First-principles data

RuAl(110) (clean surface), surface Ru atom (bonded to 6 Al and 4 Ru, and to Zr of the adsorbate; 0.2 Å below the adsorbate-free surface's top heavy atom) beside intact adsorbed ZrCl4, adsorption density 1.00 nm⁻² / r²SCAN+rVV10 / shortest bond length Ru-Al: 2.51 Å / longest bond length Ru-Al: 2.62 Å / shortest bond length Ru-Ru: 2.81 Å / longest bond length Ru-Ru: 2.95 Å / bond length Ru-Zr (to the adsorbate): 2.31 Å